[LDA] rock-salt MgO with 4 Be for Mg in 16 formula units, one quasi-random cell, (001) film clamped to the lattice of VN, space group P1, pseudocubic axes a ≤ b, single domain at 0 K and fixed strain (remark: not checked against measurements; r2SCAN+rVV10 misses the rise in permittivity seen in real (Be,Mg)O films): large-signal out-of-plane permittivity over ±1 MV/cm = 11.7, through-thickness polarization induced by a 1 MV/cm field = 0.94 μC/cm2, out-of-plane energy storage density at 1 MV/cm = 0.47 J/cm³
[LDA] TiO2:Ge (rutile, 1 Ge_Ti in 8 f.u.), (101) film clamped to the lattice of MoO2, space group P1, the ideal rutile cell's axes, single domain at 0 K and fixed strain (remark: the same calculation in r2SCAN+rVV10 missed its lab check; the cell is polar, so this may be a frozen ferroelectric's response; undoped rutile TiO2 comes out much too soft): large-signal out-of-plane permittivity over ±1 MV/cm = 107, polarisation response to a 1 MV/cm field normal to the film, in the less polarisable sense = 8.99 μC/cm2, energy stored per unit volume at a through-thickness field of 1 MV/cm of the stiffer polarity = 4.41 J/cm³
[PBEsol] perovskite phase of BaTiO3, (001) film clamped to the lattice of SrRuO3, space group P4mm, pseudocubic axes a ≤ b, single domain at 0 K and fixed strain (remark: the same calculation in r2SCAN+rVV10 missed its lab check; the cell is polar, so this may be a frozen ferroelectric's response): large-signal out-of-plane permittivity over ±1 MV/cm = 22.4, polarisation response to a 1 MV/cm field normal to the film, in the less polarisable sense = 1.88 μC/cm2, energy stored per unit volume at a through-thickness field of 1 MV/cm of the stiffer polarity = 0.93 J/cm³
[LDA] anatase TiO2 with 4 In for Ti and 4 Sb for Ti in 8 formula units, lowest arrangement found, stress-free, space group I-4m2, the ideal anatase cell's axes a ≤ b, single domain at 0 K and fixed strain (remark: the same calculation in r2SCAN+rVV10 missed its lab check): large-signal εr (E ∥ b, ±1 MV/cm) = 10.6, induced polarization ΔP along b at E = 1 MV/cm = 0.85 μC/cm2, stored energy density at 1 MV/cm along the b axis = 0.43 J/cm³
[LDA] Sc-substituted rutile TiO2 (8-f.u. supercell, 2 Sc_Ti, 1 oxygen vacancy), lowest arrangement found, (110) film at -2% biaxial strain, space group Imm2, the ideal rutile cell's axes a ≤ b, single domain at 0 K and fixed strain (remark: the same calculation in r2SCAN+rVV10 missed its lab check; for one orientation of the dopants; undoped rutile TiO2 comes out much too soft): large-signal out-of-plane permittivity over ±1 MV/cm = 17.7, polarisation response to a 1 MV/cm field normal to the film, in the less polarisable sense = 1.47 μC/cm2, energy stored per unit volume at a through-thickness field of 1 MV/cm of the stiffer polarity = 0.73 J/cm³
[r2SCAN+rVV10 with PBEsol's Born charges and ε∞] Ruddlesden-Popper Sr3Ti2O7 with 2 Zr for Ti in 2 formula units, lowest arrangement found, stress-free, space group P21/m, the ideal Ruddlesden-Popper cell's axes a ≤ b, single domain at 0 K and fixed strain (remark: this method missed its lab check; functionals disagree on whether it's polar; its symmetry isn't settled): large-signal εr (E ∥ b, ±1 MV/cm) = 55.7, induced polarization ΔP along b at E = 1 MV/cm = 4.84 μC/cm2, stored energy density at 1 MV/cm along the b axis = 2.39 J/cm³
[PBEsol] Nd-substituted rutile TiO2 (12-f.u. supercell, 2 Nd_Ti, 1 oxygen vacancy), lowest arrangement found, stress-free, space group P1, the ideal rutile cell's axes a ≤ b, single domain at 0 K and fixed strain (remark: the same calculation in r2SCAN+rVV10 missed its lab check; the rutile cell is partly reconstructed; the rutile cell can't hold a distortion that may lower it; the cell is polar, so this may be a frozen ferroelectric's response; undoped rutile TiO2 comes out much too soft): large-signal εr (E ∥ b, ±1 MV/cm) = 56.4, polarisation response to a 1 MV/cm field along b, in the less polarisable sense = 4.86 μC/cm2, stored energy density ∫E dP from 0 to 1 MV/cm along b, on the stiffer side of the P–E curve = 2.43 J/cm³, b-axis polarization induced by a 1 MV/cm field of the softer polarity = 4.95 μC/cm2, stored energy density ∫E dP from 0 to 1 MV/cm along b, on the softer side of the P–E curve = 2.48 J/cm³
[r2SCAN+rVV10 with PBEsol's Born charges and ε∞] rutile TiO2 with 2 La for Ti and 1 O vacancy in 8 formula units, lowest arrangement found, (001) film at -2% biaxial strain, space group P1, the ideal rutile cell's axes a ≤ b, single domain at 0 K and fixed strain (remark: this method missed its lab check; the rutile cell is partly reconstructed; undoped rutile TiO2 comes out much too soft): large-signal out-of-plane permittivity over ±1 MV/cm = 25.7, through-thickness polarization induced by a 1 MV/cm field = 2.19 μC/cm2, out-of-plane energy storage density at 1 MV/cm = 1.09 J/cm³
[r2SCAN+rVV10 with PBEsol's Born charges and ε∞] perovskite phase of BaCeO3, stress-free, space group Pnma, pseudocubic axes a ≤ b ≤ c, single domain at 0 K and fixed strain (remark: not checked against measurements): secant permittivity along a between ±1 MV/cm = 27.6, ΔPa at E = 1 MV/cm = 2.35 μC/cm2, energy stored per unit volume at 1 MV/cm in the a direction = 1.18 J/cm³
[r2SCAN+rVV10 with PBEsol's Born charges and ε∞] rutile TiO2 with 1 Mg for Ti and 1 interstitial Mg in 16 formula units, lowest arrangement found, stress-free, space group Cm, the ideal rutile cell's axes a ≤ b, single domain at 0 K and fixed strain (remark: this method missed its lab check; the rutile cell can't hold a distortion that may lower it; undoped rutile TiO2 comes out much too soft): relative permittivity εr in the c direction from the D–E chord between ±1 MV/cm = 83.2, polarization change ΔP along c under an applied field of 1 MV/cm = 7.28 μC/cm2, c-axis energy storage density (ESD) at 1 MV/cm = 3.64 J/cm³
[r2SCAN+rVV10 with PBEsol's Born charges and ε∞] Sc-doped anatase TiO2 with 2 Sc substituting for Ti and 1 oxygen vacancy per 24 formula units, lowest arrangement found, stress-free, space group Pmm2, the ideal anatase cell's axes a ≤ b, single domain at 0 K and fixed strain (remark: this method missed its lab check): secant permittivity along a between ±1 MV/cm = 58.4, ΔPa at E = 1 MV/cm = 5.09 μC/cm2, energy stored per unit volume at 1 MV/cm in the a direction = 2.49 J/cm³
[PBEsol] 8-formula-unit anatase TiO2 cell containing 1 substitutional Sr_Ti and 2 interstitial H_i, lowest arrangement found, stress-free, space group P2, the ideal anatase cell's axes a ≤ b, single domain at 0 K and fixed strain (remark: the same calculation in r2SCAN+rVV10 missed its lab check): large-signal εr (E ∥ b, ±1 MV/cm) = 36.7, polarisation response to a 1 MV/cm field along b, in the less polarisable sense = 3.15 μC/cm2, stored energy density ∫E dP from 0 to 1 MV/cm along b, on the stiffer side of the P–E curve = 1.57 J/cm³, b-axis polarization induced by a 1 MV/cm field of the softer polarity = 3.17 μC/cm2, stored energy density ∫E dP from 0 to 1 MV/cm along b, on the softer side of the P–E curve = 1.58 J/cm³
[r2SCAN+rVV10 with PBEsol's Born charges and ε∞] perovskite SrTiO3 with 1 Zr for Ti in 4 formula units, (111) film clamped to the lattice of SrRuO3, space group P1, pseudocubic axes a ≤ b ≤ c, single domain at 0 K and fixed strain (remark: this method missed its lab check; for one orientation of the dopants; seems to include a switch that may be irreversible; the cell is polar, so this may be a frozen ferroelectric's response; omits the quantum motion that keeps real SrTiO3 non-polar): large-signal out-of-plane permittivity over ±1 MV/cm = 153, polarisation response to a 1 MV/cm field normal to the film, in the less polarisable sense = 10.10 μC/cm2, energy stored per unit volume at a through-thickness field of 1 MV/cm of the stiffer polarity = 4.24 J/cm³
[PBEsol] anatase TiO2 with 4 interstitial H and 1 Ti vacancy in 16 formula units, lowest arrangement found, stress-free, space group P-4, the ideal anatase cell's axes a ≤ b, single domain at 0 K and fixed strain (remark: the same calculation in r2SCAN+rVV10 missed its lab check): large-signal εr (E ∥ b, ±1 MV/cm) = 63.3, induced polarization ΔP along b at E = 1 MV/cm = 5.52 μC/cm2, stored energy density at 1 MV/cm along the b axis = 2.71 J/cm³
[PBEsol] perovskite SrTiO3 with 1 Hf for Ti in 4 formula units, (001) film at +3% biaxial strain, space group P2, pseudocubic axes a ≤ b, single domain at 0 K and fixed strain (remark: the same calculation in r2SCAN+rVV10 missed its lab check; for one orientation of the dopants; the cell is polar, so this may be a frozen ferroelectric's response; its symmetry isn't settled; omits the quantum motion that keeps real SrTiO3 non-polar): large-signal out-of-plane permittivity over ±1 MV/cm = 114, through-thickness polarization induced by a 1 MV/cm field = 10.01 μC/cm2, out-of-plane energy storage density at 1 MV/cm = 3.49 J/cm³
[r2SCAN+rVV10 with PBEsol's Born charges and ε∞] perovskite SrTiO3 with 3 Ba for Sr in 8 formula units, one quasi-random cell, stress-free, space group Cm, pseudocubic axes a ≤ b ≤ c, single domain at 0 K and fixed strain (remark: this method missed its lab check; seems to include a switch that may be irreversible; the cell is polar, so this may be a frozen ferroelectric's response; omits the quantum motion that keeps real SrTiO3 non-polar): secant permittivity along a between ±1 MV/cm = 261, dielectric polarisation induced along a by a 1 MV cm⁻¹ field in the lower-permittivity sense = 7.83 μC/cm2, stored energy density ∫E dP from 0 to 1 MV/cm along a, in the stiffer sense = 3.43 J/cm³, change in a-axis polarization from 0 to 1 MV/cm for the field polarity with the larger response = 38.25 μC/cm2, energy-storage density W at E = 1 MV/cm (E ∥ a, softer sense) = 3.74 J/cm³
[PBEsol] Sc/Ta co-substituted rutile TiO2 (2 Sc and 2 Ta per 8 f.u., each replacing one Ti), lowest arrangement found, stress-free, space group Ima2, the ideal rutile cell's axes a ≤ b, single domain at 0 K and fixed strain (remark: the same calculation in r2SCAN+rVV10 missed its lab check; functionals disagree on whether it's polar; seems to include a switch that may be irreversible; the cell is polar, so this may be a frozen ferroelectric's response; undoped rutile TiO2 comes out much too soft): relative permittivity εr in the c direction from the D–E chord between ±1 MV/cm = 288, P(1 MV/cm) − P(0) along c in the stiffer sense = 16.57 μC/cm2, stored energy density at 1 MV/cm along c (stiffer field polarity) = 6.14 J/cm³, electric polarisation induced by a 1 MV/cm field in the more polarisable sense of the c axis = 34.22 μC/cm2, stored energy density W at E = 1 MV/cm (E ∥ c, softer sense) = 5.96 J/cm³
[PBEsol] (B, F) co-doped rutile TiO2 with 1 B replacing Ti and 1 F replacing O in 8 formula units, lowest arrangement found, stress-free, space group P1, the ideal rutile cell's axes a ≤ b, single domain at 0 K and fixed strain (remark: the same calculation in r2SCAN+rVV10 missed its lab check; the cell is polar, so this may be a frozen ferroelectric's response; undoped rutile TiO2 comes out much too soft): large-signal εr (E ∥ b, ±1 MV/cm) = 93.1, polarisation response to a 1 MV/cm field along b, in the less polarisable sense = 7.88 μC/cm2, stored energy density ∫E dP from 0 to 1 MV/cm along b, on the stiffer side of the P–E curve = 3.80 J/cm³, b-axis polarization induced by a 1 MV/cm field of the softer polarity = 8.43 μC/cm2, stored energy density ∫E dP from 0 to 1 MV/cm along b, on the softer side of the P–E curve = 4.16 J/cm³
[LDA] perovskite phase of NaTaO3, (001) film at +3% biaxial strain, space group Cc, pseudocubic axes a ≤ b, single domain at 0 K and fixed strain (remark: the same calculation in r2SCAN+rVV10 missed its lab check; the cell is polar, so this may be a frozen ferroelectric's response; the soft mode is very sensitive to the pseudopotentials): large-signal out-of-plane permittivity over ±1 MV/cm = 61.6, polarisation response to a 1 MV/cm field normal to the film, in the less polarisable sense = 5.27 μC/cm2, energy stored per unit volume at a through-thickness field of 1 MV/cm of the stiffer polarity = 2.59 J/cm³
[PBEsol] TiO2:Te (rutile, 1 Te_Ti in 16 f.u.), stress-free, space group Cm, the ideal rutile cell's axes a ≤ b, single domain at 0 K and fixed strain (remark: the same calculation in r2SCAN+rVV10 missed its lab check; functionals disagree on how polar it is; seems to include a switch that may be irreversible; the cell is polar, so this may be a frozen ferroelectric's response; undoped rutile TiO2 comes out much too soft): relative permittivity εr in the c direction from the D–E chord between ±1 MV/cm = 414, P(1 MV/cm) − P(0) along c in the stiffer sense = 21.89 μC/cm2, stored energy density at 1 MV/cm along c (stiffer field polarity) = 8.79 J/cm³, electric polarisation induced by a 1 MV/cm field in the more polarisable sense of the c axis = 51.17 μC/cm2, stored energy density W at E = 1 MV/cm (E ∥ c, softer sense) = 9.09 J/cm³
[PBEsol] perovskite SrTiO3 with 1 Mg substituting for Ti and 1 O vacancy per 4 formula units, lowest arrangement found, stress-free, space group Pm, pseudocubic axes a ≤ b ≤ c, single domain at 0 K and fixed strain (remark: the same calculation in r2SCAN+rVV10 missed its lab check; seems to include a switch that may be irreversible; the cell is polar, so this may be a frozen ferroelectric's response; omits the quantum motion that keeps real SrTiO3 non-polar): relative permittivity εr in the c direction from the D–E chord between ±1 MV/cm = 159, P(1 MV/cm) − P(0) along c in the stiffer sense = 8.07 μC/cm2, stored energy density at 1 MV/cm along c (stiffer field polarity) = 3.21 J/cm³, electric polarisation induced by a 1 MV/cm field in the more polarisable sense of the c axis = 19.94 μC/cm2, stored energy density W at E = 1 MV/cm (E ∥ c, softer sense) = 3.82 J/cm³
[LDA] rutile TiO2 with 1 Ge for Ti in 16 formula units, stress-free, space group Fmmm, the ideal rutile cell's axes a ≤ b, single domain at 0 K and fixed strain (remark: the same calculation in r2SCAN+rVV10 missed its lab check; undoped rutile TiO2 comes out much too soft): relative permittivity εr in the c direction from the D–E chord between ±1 MV/cm = 201, polarization change ΔP along c under an applied field of 1 MV/cm = 17.68 μC/cm2, c-axis energy storage density (ESD) at 1 MV/cm = 8.21 J/cm³
[LDA] anatase TiO2 with 1 Lu for Ti and 1 interstitial H in 8 formula units, lowest arrangement found, stress-free, space group Cm, the ideal anatase cell's axes a ≤ b, single domain at 0 K and fixed strain (remark: the same calculation in r2SCAN+rVV10 missed its lab check): large-signal εr (E ∥ b, ±1 MV/cm) = 55.7, polarisation response to a 1 MV/cm field along b, in the less polarisable sense = 4.73 μC/cm2, stored energy density ∫E dP from 0 to 1 MV/cm along b, on the stiffer side of the P–E curve = 2.30 J/cm³, b-axis polarization induced by a 1 MV/cm field of the softer polarity = 4.96 μC/cm2, stored energy density ∫E dP from 0 to 1 MV/cm along b, on the softer side of the P–E curve = 2.45 J/cm³
[LDA] Zn-substituted rutile TiO2 (12-f.u. supercell, 1 Zn_Ti, 1 oxygen vacancy), lowest arrangement found, stress-free, space group Pm, the ideal rutile cell's axes a ≤ b, single domain at 0 K and fixed strain (remark: the same calculation in r2SCAN+rVV10 missed its lab check; the cell is polar, so this may be a frozen ferroelectric's response; undoped rutile TiO2 comes out much too soft): relative permittivity εr in the c direction from the D–E chord between ±1 MV/cm = 189, P(1 MV/cm) − P(0) along c in the stiffer sense = 13.66 μC/cm2, stored energy density at 1 MV/cm along c (stiffer field polarity) = 5.64 J/cm³, electric polarisation induced by a 1 MV/cm field in the more polarisable sense of the c axis = 19.57 μC/cm2, stored energy density W at E = 1 MV/cm (E ∥ c, softer sense) = 8.45 J/cm³
[r2SCAN+rVV10 with PBEsol's Born charges and ε∞] Ruddlesden-Popper Sr3Ti2O7, (001) film clamped to the lattice of LaNiO3, space group Ccce, the ideal Ruddlesden-Popper cell's axes a ≤ b, single domain at 0 K and fixed strain (remark: this method missed its lab check): large-signal out-of-plane permittivity over ±1 MV/cm = 35.2, through-thickness polarization induced by a 1 MV/cm field = 3.02 μC/cm2, out-of-plane energy storage density at 1 MV/cm = 1.51 J/cm³
[LDA] Ga-substituted rutile TiO2 (8-f.u. supercell, 2 Ga_Ti, 1 oxygen vacancy), lowest arrangement found, (101) film clamped to the lattice of IrO2, space group P1, the ideal rutile cell's axes, single domain at 0 K and fixed strain (remark: the same calculation in r2SCAN+rVV10 missed its lab check; for one orientation of the dopants; undoped rutile TiO2 comes out much too soft): large-signal out-of-plane permittivity over ±1 MV/cm = 75.1, polarisation response to a 1 MV/cm field normal to the film, in the less polarisable sense = 6.20 μC/cm2, energy stored per unit volume at a through-thickness field of 1 MV/cm of the stiffer polarity = 3.03 J/cm³
[PBEsol] TiO2:Te (rutile, 4 Te_Ti in 8 f.u.), one quasi-random cell, stress-free, space group P1, the ideal rutile cell's axes a ≤ b, single domain at 0 K and fixed strain (remark: the same calculation in r2SCAN+rVV10 missed its lab check; functionals give different forms of the rutile cell; the cell is polar, so this may be a frozen ferroelectric's response; undoped rutile TiO2 comes out much too soft): relative permittivity εr in the c direction from the D–E chord between ±1 MV/cm = 48.6, P(1 MV/cm) − P(0) along c in the stiffer sense = 4.06 μC/cm2, stored energy density at 1 MV/cm along c (stiffer field polarity) = 2.00 J/cm³, electric polarisation induced by a 1 MV/cm field in the more polarisable sense of the c axis = 4.37 μC/cm2, stored energy density W at E = 1 MV/cm (E ∥ c, softer sense) = 2.21 J/cm³
[r2SCAN+rVV10 with PBEsol's Born charges and ε∞] perovskite phase of CaZrO3, (001) film at +1% biaxial strain, space group P21/m, pseudocubic axes a ≤ b, single domain at 0 K and fixed strain (remark: not checked against measurements): large-signal out-of-plane permittivity over ±1 MV/cm = 27.7, through-thickness polarization induced by a 1 MV/cm field = 2.36 μC/cm2, out-of-plane energy storage density at 1 MV/cm = 1.18 J/cm³
[PBEsol] perovskite SrTiO3 with 4 Ca for Sr in 8 formula units, one quasi-random cell, (001) film clamped to the lattice of LaNiO3, space group Pm, pseudocubic axes a ≤ b, single domain at 0 K and fixed strain (remark: the same calculation in r2SCAN+rVV10 missed its lab check; the perovskite cell's tilts and polarity may come from its cation order; for one orientation of the dopants; the cell is polar, so this may be a frozen ferroelectric's response; omits the quantum motion that keeps real SrTiO3 non-polar): large-signal out-of-plane permittivity over ±1 MV/cm = 45.6, polarisation response to a 1 MV/cm field normal to the film, in the less polarisable sense = 3.54 μC/cm2, energy stored per unit volume at a through-thickness field of 1 MV/cm of the stiffer polarity = 1.73 J/cm³
[LDA] MgO in the rock-salt structure, (111) film at -2% biaxial strain, space group R-3m, pseudocubic axes a ≤ b ≤ c, single domain at 0 K and fixed strain (remark: not checked against measurements; r2SCAN+rVV10 misses the rise in permittivity seen in real (Be,Mg)O films): large-signal out-of-plane permittivity over ±1 MV/cm = 8.66, through-thickness polarization induced by a 1 MV/cm field = 0.68 μC/cm2, out-of-plane energy storage density at 1 MV/cm = 0.34 J/cm³
[r2SCAN+rVV10 with PBEsol's Born charges and ε∞] Al-substituted rutile TiO2 (8-f.u. supercell, 2 Al_Ti, 1 oxygen vacancy), lowest arrangement found, (110) film strained 50% of the way to the lattice of RuO2, space group Cm, the ideal rutile cell's axes a ≤ b, single domain at 0 K and fixed strain (remark: this method missed its lab check; undoped rutile TiO2 comes out much too soft): large-signal out-of-plane permittivity over ±1 MV/cm = 32.0, polarisation response to a 1 MV/cm field normal to the film, in the less polarisable sense = 2.59 μC/cm2, energy stored per unit volume at a through-thickness field of 1 MV/cm of the stiffer polarity = 1.27 J/cm³
[PBEsol] ZnO in the rock-salt structure, stress-free, space group Fm-3m, pseudocubic axes a ≤ b ≤ c, single domain at 0 K and fixed strain (remark: not checked against measurements; the relaxation didn't fully converge; the gap is narrow, which makes responses unsure): relative permittivity εr in the c direction from the D–E chord between ±1 MV/cm = 26.1, polarization change ΔP along c under an applied field of 1 MV/cm = 2.22 μC/cm2, c-axis energy storage density (ESD) at 1 MV/cm = 1.11 J/cm³